Computed values

compound; system; method; remark; result
gas-phase reaction Si(CH3)3(OCH3) + cyclo[CH2SiH2CH2SiH2] → Si(CH3)3(CH2SiH2CH2SiH2OCH3); "second reactant: a molecular model of a carbosilane ring of two Si; surface modeled: a low-k organosilicate"; transition-state theory with Eckart tunneling on PBE0-D3(BJ)//ωB97X-D3(BJ); not checked against measurements; "log10 of the high-pressure-limit rate constant (cm³ molecule⁻¹ s⁻¹) at 100 °C -39.1; log10 of the high-pressure-limit rate constant (cm³ molecule⁻¹ s⁻¹) at 200 °C -34.2; log10 of the high-pressure-limit rate constant (cm³ molecule⁻¹ s⁻¹) at 300 °C -31.1; log10 of the high-pressure-limit rate constant (cm³ molecule⁻¹ s⁻¹) at 400 °C -28.8"
H–Si(100)(2×1) with one Si–H bond per dimer atom; "Cl atom (bonded to Ta; Cl-Ta 2.25 Å) of intact adsorbed TaCl5, coverage 0.85 per nm²"; r2SCAN ΔSCF on r2SCAN+rVV10 geometries; its lab check passed, but had no case like this; chlorine 2p3/2 ionisation energy referred to the adsorbate-free surface's vacuum level after calibration against a single measured line 204.57 eV
ZnO (wurtzite), Mg content 66.7% of cation sites; (0001) film at -1% biaxial strain, one quasi-random Mg32Zn16O48 cell, lowest unconstrained path found for polarization reversal in 48 formula units; DFT (PBEsol); not checked against measurements; ferroelectric switching barrier 58.0 meV per formula unit
rock-salt MgO; (001) film clamped to the lattice of TiN, space group I4/mmm, pseudocubic axes a ≤ b; r2SCAN+rVV10; "this method missed its lab check; functionals give different space groups; r2SCAN+rVV10 missed a lab check of how strain shifts anatase's soft mode"; "soft TO mode frequency for E ∥ a 384 cm^-1; frequency of the soft mode polarized along b 384 cm^-1; wavenumber of the soft transverse optical phonon polarised along c 433 cm^-1; relative weight of the soft mode in the phonon part of the permittivity (E ∥ a) 1; fraction of the b-axis ionic permittivity due to the soft mode 1; fractional soft-mode contribution to ε_ion along c 1"
clean (110) facet of Mo; "reaction Hf(NMe2)4 → C8H23HfN4* + H* (by C-H scission; Hf(NMe2)4 = tetrakis(dimethylamido)hafnium) at a full inhibitor layer of (dimethylamino)trimethylsilane (bound by SiMe3(NMe2) → SiC5H14N* + ½ H2; 2.0 per nm²), less one molecule per cell,, 1.54 nm² cell, gas at 10 Pa"; transition-state theory on optB88-vdW//r2SCAN+rVV10; "not checked against measurements; its electronic state is in doubt; with estimated vibrations"; "Arrhenius activation energy for reaction from the adsorbed state (250 °C) 0.38 eV; log10[k(250 °C)/s⁻¹] for the adsorbed precursor state reacting 9.4; log10 k_r (reverse reaction, k_r in s⁻¹) at 250 °C 6.3; log10 of the reactive sticking probability at 250 °C 0.0"
uncovered (0001) face of ruthenium; "F atom (bonded to C; F-C 1.34 Å; one of 3 alike) of intact adsorbed hexafluoroacetylacetone (enol), coverage 0.99 per nm²"; r2SCAN on r2SCAN+rVV10 geometries; -; "atoms-in-molecules (AIM) charge on F in the ground state -0.68 e; net Bader charge of the core-ionized fluorine atom, core-hole charge included 0.03 e; extra electrons in the adsorbate's Bader volumes with the core hole relative to the ground state (overestimate of charge transfer) 0.47; initial-state F 1s CLS range over like atoms (max − min) 0.32 eV"
a-InGaZnO₄ obtained at a quenching rate of 270 K ps⁻¹; "O atom (bonded to 2 In and 2 Ga; 3.33 Å from the defect) at an O vacancy holding one H (charge +1; as H on metal; the missing O was bonded to 2 In and 1 Zn; nearest metals Zn at 1.9 Å, In at 2.1 Å, In at 2.3 Å, Ga at 3.2 Å and Ga at 3.3 Å)"; r2SCAN meta-GGA; "not checked against measurements; a learned potential made the glass; without the cell's charged background, about 0.2 eV higher per unit of positive charge; with the core hole its sign may differ"; "O 1s BE shift (initial state only) vs. mean O BE of the defect-free film 0.53 eV; O 1s binding energy shift in the initial-state approximation, relative to the same atom without the defect 0.08 eV"
uncovered (0001) face of cobalt; "Si atom (in SiH3; bonded to 3 H, and to 3 Co of the surface) of reacted SiH4 (split into SiH3 (on Co) and H (on Co)), coverage 1.19 per nm²"; RPBE ΔSCF on r2SCAN+rVV10 geometries; "its lab check passed, but had no case like this; other products may be lower"; Si 2p3/2 BE (vs. E_F, one-point calibration to experiment) 99.73 eV